Relaxed structures from a DFT study of interstitial Ta in InAl3P4 (P-43m)

They can include metastable forms and reference structures, such as a clean host or a free molecule. Learned potentials proposed many of the starting structures, and made any amorphous part.

A periodic cell (Al18In6P24Ta, charge +3, atomic moments summing to 1 μB), relaxed in r2SCAN with forces of up to 0.14 eV/Å left:
49
Lattice="-5.5794 -5.5794 5.5794 -5.5794 5.5794 5.5794 -5.5794 0 -11.1589" pbc="T T T"
P -7.005 1.405 -7.067
Al -8.338 -2.624 -5.618
In -5.565 -0.005 -5.562
Al -8.37 2.619 -5.607
P -9.702 -4.182 -4.143
P -7.008 -1.446 -4.106
P -9.703 1.403 -4.119
P -12.67 4.06 -4.066
Al -11.22 -2.744 -2.766
Al -8.324 0.009 -2.786
Al -2.821 -0.002 -2.8
Al -11.077 2.81 -2.841
P -9.651 -1.502 -1.505
P -4.123 -1.446 -1.453
P -12.597 1.486 -1.469
P -7.02 1.485 -1.47
P -6.998 -4.105 -1.431
P -9.715 4.092 -1.418
Al -8.333 -2.789 0.016
Ta -13.939 0 -0.011
In -10.916 0.024 -0.037
In -5.579 0.002 -0.008
In -0.273 -0.048 -0.021
Al -8.331 2.792 0.009
P -9.692 -4.117 1.426
P -12.63 -1.429 1.448
P -7.029 -1.439 1.454
P -9.655 1.486 1.487
P -4.129 1.466 1.457
P -7.045 4.158 1.453
Al -5.657 2.749 2.717
Al -11.069 -2.828 2.826
Al -5.596 -2.787 2.78
Al -8.335 0.002 2.798
Al -2.831 0.001 2.79
Al -11.142 2.795 2.801
Al -13.941 -0.003 2.977
P -7.089 -4.091 4.095
P -9.693 -1.427 4.115
P -4.165 -1.44 4.11
P -7.037 1.48 4.139
P -4.143 4.118 4.14
Al -8.407 -2.78 5.574
In -11.149 -0.014 5.584
In -5.604 0.009 5.561
Al -8.406 2.778 5.569
P -7.043 -1.46 7.011
P -9.731 1.466 7.034
Al -8.374 0.013 8.254

A periodic cell (Al18In6P24Ta, charge +1, atomic moments summing to 1.2 μB), relaxed in r2SCAN with forces of up to 0.16 eV/Å left:
49
Lattice="-5.5794 -5.5794 5.5794 -5.5794 5.5794 5.5794 -5.5794 0 -11.1589" pbc="T T T"
P -7.021 -1.453 -9.683
P -7.027 1.452 -7.033
Al -8.5 -2.669 -5.709
In -5.583 0.002 -5.566
Al -8.381 2.783 -5.589
In -11.135 5.545 -5.59
P -9.673 -4.125 -4.142
P -7.031 -1.503 -4.131
P -12.615 -1.445 -4.121
P -9.715 1.45 -4.122
Al -11.173 -2.819 -2.829
Al -8.346 0.008 -2.821
Al -2.749 0.033 -2.79
Al -11.179 2.77 -2.774
Al -5.566 2.785 -2.779
Al -5.451 -2.668 -2.661
P -9.61 -1.559 -1.56
P -6.993 -4.129 -1.481
P -7.045 1.456 -1.455
P -4.059 -1.366 -1.381
P -12.661 1.471 -1.409
P -9.751 4.075 -1.405
In -11.019 -0.223 -0.156
Al -8.335 -2.823 -0.002
In -5.6 0.034 0.031
Al -8.378 2.776 0.022
P -7.058 -1.447 1.443
Ta -12.553 1.387 1.391
P -9.692 -4.128 1.455
P -12.636 -1.487 1.477
P -9.759 1.474 1.48
P -4.125 1.48 1.453
P -7.044 4.125 1.454
Al -5.603 -2.79 2.765
Al -8.402 -0.007 2.794
Al -2.778 0.034 2.762
Al -5.59 2.793 2.788
Al -14.016 -0.145 2.871
P -7.003 -4.114 4.144
P -9.691 -1.477 4.122
P -4.196 -1.366 4.053
P -7.069 1.472 4.108
P -4.123 4.101 4.117
Al -8.36 -2.787 5.582
In -11.132 -0.037 5.574
In -5.626 0.037 5.58
Al -8.353 2.79 5.607
P -9.707 1.456 7.036
Al -8.388 -0.012 8.385

A periodic cell (Al18In6P24Ta, charge -1), relaxed in r2SCAN with forces of up to 0.17 eV/Å left:
49
Lattice="-5.5794 -5.5794 5.5794 -5.5794 5.5794 5.5794 -5.5794 0 -11.1589" pbc="T T T"
Al -8.358 0.016 -8.376
P -7.039 1.464 -7.03
Al -8.454 -2.725 -5.665
In -11.177 0.019 -5.555
In -5.589 -0.007 -5.565
Al -8.358 2.815 -5.567
P -9.689 -4.132 -4.109
P -7.032 -1.481 -4.129
P -9.703 1.463 -4.117
P -12.61 4.122 -4.113
Al -11.164 -2.827 -2.823
Al -8.324 0.002 -2.837
Al -2.772 0.016 -2.802
Al -11.185 2.76 -2.772
Al -5.497 -2.723 -2.71
P -9.617 -1.536 -1.554
P -7.026 -4.132 -1.47
P -12.676 1.475 -1.454
P -7.042 1.469 -1.461
P -4.09 -1.404 -1.414
P -9.737 4.075 -1.413
In -10.994 -0.136 -0.177
Al -8.34 -2.83 -0.013
In -16.708 -0.008 0.009
In -5.606 0.02 0.009
Al -8.38 2.763 0.031
Ta -12.551 1.371 1.386
P -9.697 -4.115 1.457
P -7.051 -1.455 1.451
P -12.628 -1.429 1.469
P -9.713 1.475 1.502
P -4.129 1.461 1.457
P -7.033 4.115 1.46
Al -11.165 -2.765 2.774
Al -5.597 -2.796 2.766
Al -8.39 0.003 2.794
Al -5.583 2.787 2.802
Al -14.035 -0.077 2.879
P -7.018 -4.129 4.126
P -9.693 -1.472 4.123
P -4.172 -1.408 4.088
P -7.048 1.457 4.136
P -4.121 4.111 4.12
Al -8.366 -2.798 5.575
In -11.162 -0.017 5.556
Al -8.362 2.788 5.602
P -7.044 -1.46 7.037
P -9.715 1.448 7.027
Al -8.38 0 8.377

A periodic cell (Al18In6P24Ta, charge -1, atomic moments summing to 0.8 μB), relaxed in r2SCAN with forces of up to 0.12 eV/Å left:
49
Lattice="-5.5794 -5.5794 5.5794 -5.5794 5.5794 5.5794 -5.5794 0 -11.1589" pbc="T T T"
P -7.026 1.458 -7.038
Al -8.465 -2.675 -5.665
In -5.598 0.009 -5.55
Al -8.368 2.788 -5.571
In -11.134 5.547 -5.572
P -9.665 -4.135 -4.138
P -12.611 -1.457 -4.121
P -7.053 -1.477 -4.106
P -9.725 1.459 -4.117
P -12.608 4.112 -4.104
Al -11.154 -2.837 -2.836
Al -8.345 0.027 -2.818
Al -2.748 0.027 -2.789
Al -11.194 2.747 -2.752
Al -5.49 -2.667 -2.703
P -9.609 -1.56 -1.559
P -6.997 -4.133 -1.502
P -4.069 -1.373 -1.401
P -12.686 1.466 -1.422
P -7.046 1.467 -1.446
P -9.762 4.061 -1.39
In -10.994 -0.164 -0.18
Al -8.325 -2.84 -0.022
In -5.598 0.026 0.024
Al -8.395 2.758 0.038
P -7.05 -1.462 1.44
Ta -12.556 1.363 1.392
P -4.121 1.484 1.447
P -9.685 -4.122 1.451
P -12.64 -1.457 1.478
P -9.744 1.471 1.503
P -7.04 4.118 1.457
Al -11.161 -2.788 2.781
Al -5.585 -2.779 2.764
Al -8.39 -0.01 2.785
Al -2.778 0.03 2.761
Al -5.585 2.799 2.792
Al -14.044 -0.131 2.887
P -6.994 -4.115 4.135
P -9.69 -1.475 4.116
P -4.173 -1.375 4.065
P -7.06 1.469 4.116
P -4.122 4.103 4.12
Al -8.354 -2.779 5.571
In -11.152 -0.033 5.56
In -5.615 0.027 5.585
Al -8.36 2.801 5.598
P -9.71 1.451 7.024
Al -8.385 -0.014 8.376

A periodic cell (Al18In6P24Ta, charge +5), relaxed in r2SCAN:
49
Lattice="-5.5794 -5.5794 5.5794 -5.5794 5.5794 5.5794 -5.5794 0 -11.1589" pbc="T T T"
P -7.01 1.394 -7.059
Al -8.368 -2.559 -5.581
Al -8.368 2.57 -5.581
In -5.557 0.009 -5.546
P -9.673 -4.175 -4.164
P -6.995 -1.439 -4.098
P -9.726 1.394 -4.101
Al -11.057 2.871 -2.871
Al -5.56 -2.782 -2.77
Al -8.315 0.013 -2.786
Al -2.829 -0.006 -2.8
Al -11.258 -2.709 -2.717
Al -5.452 2.702 -2.688
P -9.628 -1.521 -1.519
P -4.131 -1.436 -1.456
P -7.031 1.484 -1.464
P -6.997 -4.101 -1.432
P -15.247 -1.425 -1.414
P -12.645 1.409 -1.422
P -9.718 4.092 -1.402
Al -8.321 -2.793 0.031
Ta -13.946 0.005 -0.007
In -10.839 -0.017 0
In -5.578 0.004 -0.006
In -0.32 -0.015 -0.009
Al -8.321 2.791 0.022
P -9.693 -4.106 1.431
P -12.653 -1.42 1.412
P -1.528 -1.519 1.513
P -7.023 -1.433 1.45
P -9.649 1.494 1.502
P -4.126 1.481 1.457
P -7.041 4.164 1.459
Al -5.703 2.702 2.681
Al -5.599 -2.784 2.763
Al -8.326 -0.005 2.795
Al -2.84 0.013 2.783
Al -13.938 -0.001 3.017
P -7.09 -4.085 4.072
P -9.691 -1.418 4.115
P -4.16 -1.444 4.09
P -7.039 1.474 4.146
In -5.594 0.008 5.537
Al -8.414 2.785 5.544
Al -8.414 -2.788 5.554
In -11.158 -0.025 5.572
P -7.017 -1.483 6.974
P -9.741 1.476 7.003
Al -8.381 -0.003 8.134

A periodic cell (Al18In6P24Ta, atomic moments summing to 0.6 μB), relaxed in r2SCAN with forces of up to 0.17 eV/Å left:
49
Lattice="-5.5794 -5.5794 5.5794 -5.5794 5.5794 5.5794 -5.5794 0 -11.1589" pbc="T T T"
P -7.039 -1.462 -9.689
P -7.027 1.464 -7.039
Al -8.45 -2.666 -5.663
In -5.588 0.009 -5.562
Al -8.376 2.793 -5.58
In -11.131 5.545 -5.572
P -9.672 -4.137 -4.133
P -7.044 -1.455 -4.116
P -9.728 1.464 -4.118
Al -11.157 -2.815 -2.838
Al -13.955 -0.012 -2.775
Al -8.346 0.028 -2.821
Al -2.758 0.025 -2.794
Al -11.196 2.773 -2.764
Al -5.492 -2.665 -2.718
P -9.611 -1.539 -1.555
P -7.006 -4.136 -1.49
P -4.079 -1.388 -1.406
P -12.666 1.465 -1.42
P -7.045 1.47 -1.446
P -9.751 4.078 -1.402
In -11.02 -0.204 -0.151
Al -8.322 -2.818 -0.015
In -5.601 0.025 0.018
Al -8.384 2.777 0.037
P -7.043 -1.458 1.449
Ta -12.556 1.382 1.392
P -9.684 -4.117 1.45
P -12.635 -1.469 1.475
P -9.742 1.467 1.485
P -4.127 1.471 1.453
P -7.036 4.121 1.461
Al -11.151 -2.785 2.789
Al -5.59 -2.798 2.771
Al -8.395 -0.008 2.782
Al -2.779 0.028 2.772
Al -5.589 2.784 2.795
Al -14.02 -0.141 2.867
P -7.002 -4.128 4.14
P -9.687 -1.478 4.12
P -4.174 -1.39 4.075
P -7.065 1.461 4.119
P -4.124 4.102 4.116
Al -8.359 -2.797 5.576
In -11.149 -0.033 5.56
In -5.614 0.026 5.587
Al -8.367 2.784 5.6
P -7.038 -1.456 7.033
P -9.711 1.443 7.033

A periodic cell (Al18In6P24Ta, charge +2, atomic moments summing to 1.8 μB), relaxed in r2SCAN with forces of up to 0.13 eV/Å left:
49
Lattice="-5.5794 -5.5794 5.5794 -5.5794 5.5794 5.5794 -5.5794 0 -11.1589" pbc="T T T"
P -7.025 -1.454 -9.674
P -7.033 1.459 -7.018
Al -8.514 -2.664 -5.704
In -5.578 0.017 -5.571
Al -8.39 2.81 -5.589
P -9.682 -4.151 -4.137
P -7.028 -1.489 -4.131
P -12.608 -1.443 -4.12
P -9.71 1.458 -4.125
Al -11.183 -2.821 -2.824
Al -8.344 0.026 -2.824
Al -2.756 0.037 -2.792
Al -11.182 2.764 -2.78
Al -5.447 -2.666 -2.655
P -9.583 -1.575 -1.588
P -6.999 -4.154 -1.477
P -7.039 1.464 -1.467
P -4.052 -1.373 -1.381
P -12.646 1.439 -1.394
P -9.768 4.048 -1.383
In -10.967 -0.207 -0.203
Al -8.338 -2.823 0.004
In -5.592 0.038 0.023
Al -8.366 2.768 0.025
P -7.052 -1.446 1.432
Ta -12.557 1.389 1.394
P -9.704 -4.118 1.455
P -12.616 -1.402 1.455
P -9.765 1.438 1.466
P -4.125 1.48 1.453
P -7.049 4.127 1.453
Al -11.144 -2.768 2.803
Al -5.605 -2.792 2.761
Al -8.389 -0.023 2.806
Al -2.782 0.039 2.767
Al -5.596 2.783 2.783
Al -14.071 -0.128 2.921
P -4.197 -1.372 4.05
P -7.008 -4.112 4.139
P -9.683 -1.479 4.13
P -7.07 1.469 4.109
P -4.139 4.099 4.112
Al -8.355 -2.793 5.587
In -11.112 -0.05 5.59
In -5.621 0.038 5.577
Al -8.351 2.784 5.611
In -5.58 5.532 5.552
P -9.704 1.455 7.043
Al -8.4 -0.026 8.383

A periodic cell (Al18In6P24Ta, charge +4, atomic moments summing to 0.5 μB), relaxed in r2SCAN with forces of up to 0.11 eV/Å left:
49
Lattice="-5.5794 -5.5794 5.5794 -5.5794 5.5794 5.5794 -5.5794 0 -11.1589" pbc="T T T"
P -7.015 1.394 -7.073
Al -8.373 -2.603 -5.578
In -5.558 0.004 -5.561
Al -8.353 2.595 -5.59
P -9.702 -4.165 -4.113
P -7.001 -1.443 -4.109
P -9.714 1.408 -4.11
Al -11.07 2.853 -2.855
Al -5.563 -2.784 -2.774
Al -11.249 -2.724 -2.75
Al -8.319 0.009 -2.792
Al -2.824 0.001 -2.801
Al -5.489 2.733 -2.708
P -9.631 -1.526 -1.523
P -4.126 -1.437 -1.461
P -7.032 1.476 -1.46
P -7 -4.114 -1.442
P -15.272 -1.426 -1.435
P -12.61 1.439 -1.426
P -9.703 4.09 -1.411
Al -8.327 -2.801 0.021
Ta -13.943 0.007 0
In -10.851 -0.011 -0.023
In -5.578 0 -0.007
In -0.29 -0.007 -0.003
Al -8.318 2.793 0.024
P -9.704 -4.104 1.435
P -12.625 -1.444 1.41
P -7.031 -1.436 1.446
P -9.652 1.489 1.494
P -4.131 1.473 1.462
P -7.03 4.162 1.466
Al -5.678 2.72 2.72
Al -5.6 -2.781 2.763
Al -8.335 -0.008 2.794
Al -2.84 -0.002 2.783
Al -13.958 0.016 2.969
P -7.086 -4.082 4.081
P -4.161 -1.454 4.102
P -9.695 -1.423 4.119
P -7.043 1.46 4.146
Al -8.408 2.784 5.547
Al -8.415 -2.786 5.565
In -11.15 -0.014 5.578
In -5.593 0.001 5.551
P -7.037 -1.468 6.986
P -9.73 1.479 7.017
P -7.099 4.064 7.082
Al -8.376 0.01 8.189

A periodic cell (Al18In6P24Ta, charge +5), relaxed in r2SCAN:
49
Lattice="-5.5794 -5.5794 5.5794 -5.5794 5.5794 5.5794 -5.5794 0 -11.1589" pbc="T T T"
P -7.052 -1.449 -9.673
P -7.115 1.419 -7.019
Al -8.383 -2.789 -5.817
In -5.443 0.146 -5.727
Al -8.417 2.796 -5.596
P -7.006 -1.434 -4.151
P -9.747 1.472 -4.166
P -9.73 -4.155 -4.147
Al -11.409 -2.788 -2.809
Ta -8.37 -2.786 -2.791
Al -2.759 -0.003 -2.76
Al -8.373 0.235 -2.788
Al -11.17 2.796 -2.831
Al -5.574 2.795 -2.751
P -12.595 1.423 -1.523
P -7.014 -4.153 -1.43
P -9.737 -1.438 -1.427
P -4.08 -1.426 -1.407
P -6.997 1.472 -1.413
P -9.73 4.05 -1.425
In -5.555 0.001 0.019
Al -8.324 2.796 0.019
In -11.293 0.145 0.14
Al -8.361 -2.787 0.238
P -12.59 -1.526 1.423
P -9.626 1.42 1.442
P -4.138 1.472 1.448
P -9.73 -4.159 1.522
P -6.995 -1.421 1.487
P -7.055 4.127 1.479
Al -2.84 0.002 2.742
Al -5.583 -2.802 2.789
Al -13.949 -0.229 2.79
Al -8.322 0.001 2.837
Al -10.914 2.79 2.808
Al -5.583 2.77 2.789
P -7.044 -4.085 4.121
P -9.687 -1.454 4.091
P -4.166 -1.424 4.089
P -7.026 1.472 4.133
In -5.748 5.416 5.408
Al -8.4 -2.805 5.574
In -5.604 0.002 5.555
Al -8.341 2.775 5.587
In -10.987 -0.164 5.745
P -7.08 -1.422 6.984
P -9.698 1.494 7.041
Al -8.403 -0.003 8.338
P -9.685 -1.457 9.676

A periodic cell (Al18In6P24Ta, charge +4, atomic moments summing to 0.5 μB), relaxed in r2SCAN with forces of up to 0.24 eV/Å left:
49
Lattice="-5.5794 -5.5794 5.5794 -5.5794 5.5794 5.5794 -5.5794 0 -11.1589" pbc="T T T"
P -7.123 1.427 -7.06
Al -8.427 -2.827 -5.794
In -5.488 0.109 -5.762
Al -8.436 2.785 -5.631
P -9.808 -4.145 -4.213
P -7.016 -1.388 -4.17
P -9.768 1.465 -4.197
Al -11.387 -2.821 -2.873
Al -11.191 2.795 -2.865
Ta -8.359 -2.802 -2.847
Al -2.778 0.003 -2.819
Al -8.365 0.225 -2.822
P -12.632 1.44 -1.554
P -7.022 -4.155 -1.482
P -9.736 -1.44 -1.472
P -4.09 -1.431 -1.464
P -7.001 1.492 -1.453
P -9.734 4.064 -1.488
In -5.571 -0.004 -0.035
In -11.296 0.094 0.025
Al -8.351 2.798 -0.031
Al -8.396 -2.758 0.161
P -12.612 -1.518 1.373
P -1.491 -1.456 1.433
P -7.005 -1.428 1.441
P -9.665 1.409 1.374
P -4.143 1.46 1.397
P -7.065 4.126 1.428
P -9.743 -4.16 1.452
Al -13.977 -0.189 2.707
Al -2.843 -0.002 2.711
Al -10.942 2.797 2.735
Al -5.592 2.766 2.735
Al -11.165 -2.784 2.765
Al -5.59 -2.799 2.751
Al -8.343 0.005 2.769
P -9.698 -1.455 4.041
P -7.062 -4.091 4.072
P -4.165 -1.433 4.058
P -7.042 1.469 4.077
In -5.749 5.437 5.385
Al -8.405 -2.799 5.531
In -5.62 -0.003 5.508
Al -8.359 2.769 5.539
In -11.024 -0.145 5.669
P -7.09 -1.424 6.952
P -9.717 1.484 6.992
Al -8.414 -0.003 8.302
P -9.708 -1.462 9.635

A periodic cell (Al18In6P24Ta, charge +3, atomic moments summing to 1.2 μB), relaxed in r2SCAN with forces of up to 0.13 eV/Å left:
49
Lattice="-5.5794 -5.5794 5.5794 -5.5794 5.5794 5.5794 -5.5794 0 -11.1589" pbc="T T T"
Al -8.371 -0.028 -8.338
P -9.721 -1.469 -6.9
P -7.087 1.372 -6.933
Al -8.208 -2.992 -5.651
In -5.519 -0.02 -5.549
Al -8.358 2.794 -5.545
Ta -9.76 -1.397 -4.183
P -9.689 -4.135 -4.117
P -12.473 -1.466 -4.13
P -7.062 -1.48 -4.114
P -9.702 1.378 -4.125
P -12.609 4.118 -4.105
Al -13.931 -0.027 -2.806
Al -2.788 0.001 -2.791
Al -11.139 2.795 -2.798
Al -11.211 -2.99 -2.62
Al -8.21 0.128 -2.648
P -9.656 -1.485 -1.483
P -4.149 -1.431 -1.473
P -12.522 1.367 -1.526
P -9.693 4.111 -1.464
P -7.003 -4.142 -1.436
P -15.247 -1.465 -1.438
P -6.948 1.534 -1.365
Al -8.294 -2.834 0.03
In -11.135 -0.036 0.023
In -5.536 -0.003 0.043
Al -8.364 2.823 0.032
P -9.71 1.455 1.435
P -9.693 -4.11 1.466
P -12.596 -1.47 1.477
P -6.998 -1.453 1.48
P -4.081 1.457 1.496
P -7.026 4.164 1.451
Al -5.542 2.855 2.741
Al -11.098 -2.757 2.817
Al -5.585 -2.838 2.827
Al -13.895 -0.005 2.836
Al -8.393 -0.018 2.754
Al -11.149 2.746 2.823
P -7.161 1.617 3.986
P -7.034 -4.154 4.13
P -9.643 -1.441 4.168
In -5.79 0.257 5.372
Al -8.319 -2.831 5.585
In -11.124 0.003 5.593
Al -8.424 2.849 5.598
In -5.598 5.558 5.555
P -9.675 1.459 7.057

A periodic cell (Al18In6P24Ta, charge +3, atomic moments summing to 1.2 μB), relaxed in r2SCAN with forces of up to 0.14 eV/Å left:
49
Lattice="-5.5794 -5.5794 5.5794 -5.5794 5.5794 5.5794 -5.5794 0 -11.1589" pbc="T T T"
P -7.008 -1.431 -9.713
Al -8.358 -0.023 -8.338
P -9.643 -1.47 -7.008
P -7.042 1.48 -7.049
In -5.59 0.055 -5.575
In -11.121 -5.524 -5.532
Al -8.312 -2.776 -5.545
In -11.056 -0.057 -5.528
Al -8.308 2.783 -5.526
P -9.66 -4.082 -4.106
P -12.601 -1.441 -4.104
P -6.985 -1.421 -4.099
P -9.659 1.467 -4.085
Al -11.141 -2.787 -2.785
Al -13.866 0.056 -2.764
Al -2.729 0.052 -2.806
Al -11.147 2.797 -2.796
Al -5.565 2.78 -2.75
Al -8.363 -0.025 -2.744
P -3.935 -1.591 -1.595
P -9.736 4.227 -1.522
P -6.99 -4.105 -1.429
P -9.683 -1.476 -1.447
P -15.156 -1.358 -1.355
P -12.541 1.485 -1.407
P -7.011 1.431 -1.313
In -5.332 -0.271 -0.197
Al -8.492 2.989 -0.07
Al -8.359 -2.765 0.002
In -11.132 -0.057 -0.012
Ta -6.92 1.396 1.395
P -9.681 -4.108 1.474
P -12.567 -1.453 1.513
P -6.977 -1.396 1.457
P -9.617 1.433 1.451
P -4.206 1.429 1.467
P -6.973 4.122 1.458
Al -5.518 -2.765 2.836
Al -13.898 0.055 2.778
Al -11.148 2.775 2.761
Al -8.434 -0.136 2.931
Al -5.437 2.985 2.964
P -7.005 -4.106 4.142
P -6.938 1.431 4.103
P -9.726 -1.515 4.214
Al -8.335 -2.793 5.627
In -11.098 0.057 5.591
Al -8.285 2.767 5.609
P -9.654 1.475 7.058

A periodic cell (Al18In6P24Ta, charge +5), relaxed in r2SCAN:
49
Lattice="-5.5794 -5.5794 5.5794 -5.5794 5.5794 5.5794 -5.5794 0 -11.1589" pbc="T T T"
Al -8.307 0.004 -8.408
P -7.015 1.512 -7.114
In -5.515 -0.002 -5.932
Al -8.433 -2.855 -5.749
Al -8.325 2.81 -5.628
P -9.684 1.49 -4.21
P -12.534 4.186 -4.158
P -9.63 -4.072 -4.149
P -6.932 -1.403 -4.126
Al -11.14 -2.76 -2.887
Al -11.127 2.792 -2.863
Al -13.891 0.011 -2.829
Al -8.549 0.017 -2.845
Ta -5.517 0.016 -2.825
Al -2.501 0.01 -2.807
P -9.58 4.071 -1.561
P -6.999 -4.167 -1.463
P -9.712 -1.464 -1.484
P -15.201 -1.425 -1.485
P -4.111 -1.41 -1.516
P -6.937 1.419 -1.517
P -12.557 1.49 -1.513
Al -8.235 -2.682 -0.149
In -11.152 0.034 -0.068
In -16.626 0.009 -0.028
Al -8.381 2.887 0.067
In -5.525 -0.002 0.279
P -9.688 -4.149 1.442
P -12.582 -1.42 1.383
P -9.63 1.413 1.39
P -6.914 4.116 1.408
P -7.045 -1.504 1.487
P -4.025 1.511 1.46
Al -13.891 0.028 2.708
Al -5.502 -2.791 2.785
Al -11.106 -2.544 2.759
Al -8.315 0.03 2.796
Al -11.102 2.589 2.755
Al -5.483 2.816 2.807
P -6.943 -4.096 4.134
P -9.619 -1.421 4.123
P -4.087 -1.396 4.075
P -6.989 1.504 4.074
In -5.569 0.008 5.53
Al -8.296 -2.771 5.553
In -11.055 0.034 5.569
Al -8.191 2.72 5.672
P -7 -1.421 6.984
P -9.651 1.488 7.016

A periodic cell (Al18In6P24Ta, charge +4, atomic moments summing to 0.5 μB), relaxed in r2SCAN with forces of up to 0.10 eV/Å left:
49
Lattice="-5.5794 -5.5794 5.5794 -5.5794 5.5794 5.5794 -5.5794 0 -11.1589" pbc="T T T"
P -7.037 -1.447 -9.688
Ta -5.626 -0.003 -8.364
P -7.09 1.408 -7.03
Al -8.36 -2.734 -5.658
Al -8.452 2.853 -5.478
In -5.625 -0.027 -5.287
P -9.779 -4.148 -4.116
P -7.136 -1.527 -4.057
P -9.717 1.394 -4.139
Al -5.602 -2.812 -2.753
Al -11.208 -2.608 -2.783
Al -2.834 -0.015 -2.785
Al -11.198 2.593 -2.797
Al -8.415 -0.007 -2.741
Al -5.602 2.796 -2.732
P -4.184 -1.425 -1.459
P -7.097 1.474 -1.456
P -9.763 4.145 -1.452
P -7.053 -4.113 -1.41
P -9.729 -1.458 -1.416
P -12.671 1.406 -1.427
Al -8.396 -2.79 0.021
In -11.165 0.002 0.028
In -5.664 -0.013 -0.006
Al -8.331 2.716 0.111
P -4.199 1.456 1.421
P -9.716 -4.089 1.503
P -12.609 -1.467 1.467
P -7.095 -1.44 1.458
P -9.754 1.454 1.483
P -7.065 4.154 1.464
Al -5.656 -2.786 2.747
Al -13.811 -0.002 2.819
Al -8.414 -0.008 2.804
Al -3.026 0.011 2.804
Al -5.648 2.765 2.765
P -7.112 -4.097 4.095
P -4.221 -1.49 4.134
P -9.732 -1.45 4.142
P -7.077 1.464 4.126
P -4.103 4.046 4.065
Al -8.508 2.73 5.49
Al -8.427 -2.794 5.581
In -11.164 -0.01 5.591
In -5.655 0.003 5.564
P -7.102 -1.444 7.015
P -9.737 1.477 7.052
Al -8.41 0.007 8.339
In -11.175 -0.018 10.87

A periodic cell (Al18In6P24Ta, charge +3, atomic moments summing to 1.2 μB), relaxed in r2SCAN with forces of up to 0.22 eV/Å left:
49
Lattice="-5.5794 -5.5794 5.5794 -5.5794 5.5794 5.5794 -5.5794 0 -11.1589" pbc="T T T"
P -7.034 1.459 -7.05
Al -8.527 -2.616 -5.693
In -5.558 0.044 -5.612
Al -8.403 2.8 -5.62
P -9.661 -4.163 -4.174
P -7.014 -1.47 -4.169
P -9.722 1.455 -4.148
P -12.611 4.115 -4.11
Al -11.189 -2.823 -2.858
Al -8.348 0.036 -2.848
Al -2.746 0.04 -2.808
Al -11.187 2.766 -2.798
Al -5.48 -2.598 -2.652
P -9.556 -1.606 -1.639
P -7.048 1.463 -1.481
P -4.036 -1.369 -1.394
P -12.634 1.419 -1.363
P -9.771 4.044 -1.406
In -10.977 -0.283 -0.271
Al -8.332 -2.822 -0.009
In -5.59 0.042 0.005
Al -8.381 2.768 0.008
P -9.695 -4.12 1.438
P -12.602 -1.407 1.415
P -7.052 -1.447 1.406
Ta -12.538 1.383 1.375
P -9.843 1.414 1.423
P -4.126 1.481 1.433
P -7.064 4.118 1.436
Al -5.608 -2.795 2.743
Al -2.785 0.039 2.74
Al -11.14 -2.778 2.788
Al -8.41 -0.042 2.772
Al -5.606 2.774 2.758
Al -14.063 -0.156 2.888
P -4.199 -1.369 4.022
P -7.006 -4.105 4.129
P -9.689 -1.488 4.11
P -12.564 1.419 4.064
P -7.094 1.461 4.064
P -4.147 4.09 4.09
In -5.636 0.042 5.54
In -5.597 5.509 5.521
Al -8.356 -2.79 5.575
In -11.106 -0.074 5.587
Al -8.35 2.768 5.59
P -7.026 -1.436 7.02
P -9.705 1.452 7.028
Al -8.41 -0.038 8.368

A periodic cell (Al18In6P24Ta, charge +3, atomic moments summing to 1 μB), relaxed in r2SCAN with forces of up to 0.14 eV/Å left:
49
Lattice="-5.5794 -5.5794 5.5794 -5.5794 5.5794 5.5794 -5.5794 0 -11.1589" pbc="T T T"
P -6.991 -1.425 -9.692
Al -8.267 -0.038 -8.289
P -9.682 -1.417 -7.006
P -7.024 1.503 -7.021
Al -8.358 -2.774 -5.556
In -5.596 0.019 -5.586
In -11.109 -5.551 -5.53
In -11.107 0.012 -5.524
Al -8.347 2.805 -5.546
P -9.682 -4.089 -4.092
P -12.587 -1.426 -4.086
P -7.017 -1.424 -4.121
P -9.681 1.502 -4.082
Al -11.127 -2.767 -2.766
Al -5.594 -2.754 -2.793
Al -8.418 -0.042 -2.84
Al -11.163 2.798 -2.756
Al -13.913 0.014 -2.747
Al -2.823 0.073 -2.722
P -7.069 -4.057 -1.475
P -4.068 -1.488 -1.466
P -9.713 4.161 -1.454
P -15.242 -1.42 -1.406
P -9.692 -1.42 -1.419
P -12.607 1.48 -1.421
P -7.036 1.474 -1.411
Al -8.384 -2.761 0.012
In -5.561 -0.206 0.022
In -11.17 0.016 0.006
Al -8.529 2.789 0.011
Ta -5.56 2.819 0.023
P -9.688 -4.127 1.449
P -6.979 4.168 1.447
P -7.053 -1.485 1.517
P -12.611 -1.428 1.482
P -9.726 1.45 1.504
P -4.121 1.474 1.492
Al -11.134 -2.769 2.689
Al -5.541 -2.758 2.846
Al -13.949 0.019 2.801
Al -8.295 0.075 2.771
Al -5.544 2.789 2.986
P -6.988 -4.127 4.139
P -9.689 -1.383 4.149
P -7.025 1.451 4.196
Al -8.219 -2.765 5.591
In -11.1 0.31 5.564
Al -8.321 2.822 5.633
P -9.636 1.521 7.111
